rVV10 predicts that a neutral Se vacancy defect (site 3 of 4) in Zr₃Se₄Te₂ in P3m1 (36 atoms/cell) has an average outward displacement of the defect's nearest neighbors of 0.070 Å and a greatest distance moved by any host atom of 0.071 Å. PBEsol gives a neutral O vacancy (site 1 of 4) in CdZn5O6 in R3 (24-atom cell) an average outward displacement of the defect's nearest neighbors of -0.144 Å and a greatest distance moved by any host atom of 0.236 Å. r2SCAN gives a neutral Sn vacancy defect in SnSi₃ in P6̄m2 (32 atoms/cell) an average outward displacement of the defect's nearest neighbors of -0.825 Å and a greatest distance moved by any host atom of 2.867 Å. PBEsol gives a neutral W vacancy defect (next to 4 Ge and 6 Si) in WNbGeSi₃ in Pm (24 atoms/cell) an average outward displacement of the defect's nearest neighbors of -0.025 Å and a greatest distance moved by any host atom of 0.140 Å. PBEsol gives a neutral Si vacancy defect in FeB-type zirconium monosilicide (32 atoms/cell) an average outward displacement of the defect's nearest neighbors of -0.015 Å and a greatest distance moved by any host atom of 0.082 Å. r2SCAN predicts that a neutral Fe vacancy defect in FeLaSi in P4/nmm (24 atoms/cell) has an average outward displacement of the defect's nearest neighbors of -0.044 Å and a greatest distance moved by any host atom of 0.095 Å. r2SCAN predicts that a neutral W-on-Mo antisite defect in MoW₂Si₆ in C222 (36 atoms/cell) has an average outward displacement of the defect's nearest neighbors of 0.003 Å and a greatest distance moved by any host atom of 0.006 Å. PBEsol predicts that a neutral Ca vacancy defect in CaTiSiO₅ (calcium titanium silicate) in C2/c (32 atoms/cell) has an average outward displacement of the defect's nearest neighbors of 0.065 Å and a greatest distance moved by any host atom of 0.290 Å. rev-vdW-DF2 gives a neutral Pt-on-Se antisite (next to 3 Hf) in HfPtSe4 in P-3m1 (24-atom cell) an average outward displacement of the defect's nearest neighbors of -0.104 Å and a greatest distance moved by any host atom of 0.138 Å. PBE gives a neutral Al-on-In antisite defect in AlInN₂ in R3m (28 atoms/cell) an average outward displacement of the defect's nearest neighbors of -0.211 Å and a greatest distance moved by any host atom of 0.232 Å. r2SCAN gives a neutral In vacancy defect (next to 4 P) in Al₂In₂P₃As in R3m (32 atoms/cell) an average outward displacement of the defect's nearest neighbors of -0.111 Å and a greatest distance moved by any host atom of 0.193 Å. r2SCAN+D3(BJ) predicts that a neutral Mo-on-W antisite defect (site 2 of 2) in MoW₃S₈ in P6̄m2 (48 atoms/cell) has an average outward displacement of the defect's nearest neighbors of 0.001 Å and a greatest distance moved by any host atom of 0.007 Å. PBEsol predicts that a neutral Cd vacancy defect in B1 cadmium sulphide (32 atoms/cell) has an average outward displacement of the defect's nearest neighbors of 0.124 Å and a greatest distance moved by any host atom of 0.124 Å. PBEsol predicts that a neutral Ru-on-Nb antisite defect in Al₂Ru₃Nb in Cmmm (24 atoms/cell) has an average outward displacement of the defect's nearest neighbors of 0.003 Å and a greatest distance moved by any host atom of 0.070 Å. PBEsol predicts that a neutral Li vacancy defect in TiSrLiH₆ in F4̄3m (36 atoms/cell) has an average outward displacement of the defect's nearest neighbors of 0.027 Å and a greatest distance moved by any host atom of 0.149 Å. PBE gives a neutral Hf vacancy defect (site 1 of 2) in ZrHf₃O₈ in Pmm2 (24 atoms/cell) an average outward displacement of the defect's nearest neighbors of 0.181 Å and a greatest distance moved by any host atom of 0.775 Å. PBEsol predicts that a neutral Ti-on-Ni antisite defect in Ti₂NiMgO₆ in R3 (40 atoms/cell) has an average outward displacement of the defect's nearest neighbors of -0.069 Å and a greatest distance moved by any host atom of 0.098 Å. PBEsol predicts that a neutral Al vacancy defect (next to 6 Al, 3 Co, 1 Ni and 4 Ru) in Al₆Ni₂CoRu₃ in P3̄m1 (36 atoms/cell) has an average outward displacement of the defect's nearest neighbors of -0.018 Å and a greatest distance moved by any host atom of 0.089 Å. PBE predicts that a neutral Ga vacancy (site 4 of 6) in Ga2NP in P3m1 (36-atom cell) (remark: doubtful: the result may have an error that comes from the set-up or the analysis) has an average outward displacement of the defect's nearest neighbors of 0.108 Å. PBE gives a neutral O vacancy defect (next to 2 Ge, 1 Mg and 1 Si) in Mg₂SiGeO₆ in Cm (30 atoms/cell) an average outward displacement of the defect's nearest neighbors of -0.052 Å and a greatest distance moved by any host atom of 1.117 Å. PBEsol gives a neutral O vacancy defect in tetragonal germania (48 atoms/cell) an average outward displacement of the defect's nearest neighbors of -0.009 Å and a greatest distance moved by any host atom of 0.164 Å. PBE predicts that a neutral Al vacancy defect in NiAl (nickel monoaluminide) in R3̄m (32 atoms/cell) has an average outward displacement of the defect's nearest neighbors of -0.030 Å and a greatest distance moved by any host atom of 0.068 Å. PBE predicts that a neutral Al vacancy defect in AlGa₃O₆ in Cm (40 atoms/cell) has an average outward displacement of the defect's nearest neighbors of 0.254 Å and a greatest distance moved by any host atom of 0.460 Å. PBE predicts that a neutral Si vacancy defect in Ge₃Si₃N₈ in P6̄ (28 atoms/cell) has an average outward displacement of the defect's nearest neighbors of 0.126 Å and a greatest distance moved by any host atom of 0.251 Å.